Mg3Sc4Hf in P4/mmm, #123; DFT (PBEsol); lowest optical phonon at the zone centre (negative if imaginary) 62.90 cm⁻¹; resistivity from phonons at 300 K (in the basal plane) 34.48 μΩ cm; resistivity from phonons at 300 K (along c) 116.3 μΩ cm; electron-phonon coupling constant λ 0.363; electrons' mean free path at 300 K 4.589 nm